formula & space group & functional & result \\
\hline
Pr7Ni3 & P63mc & DFT (r2SCAN) & g(E$_{F}$) 1.00 per eV per atom \\
C18H14N2 & P21 & r²SCAN+rVV10 & hull distance 159 meV/atom; E$_{coh}$ per atom 5.33 eV/atom; volumetric mass density 1.43 g/cc \\
VCoIr6 & P4/mmm & DFT (r2SCAN) & ρ × λ (worst axis) 12.6 ×10⁻¹⁶ Ω m² \\
Mn$_{2}$TaSe$_{6}$ & C2/m, No. 12 & r²SCAN+rVV10 & single-crystal elastic constant C44 34.9 GPa; single-crystal elastic constant C55 24.2 GPa; single-crystal elastic constant C66 14.1 GPa; single-crystal elastic constant C15 9.5 GPa; single-crystal elastic constant C25 -0.5 GPa; single-crystal elastic constant C35 22.8 GPa \\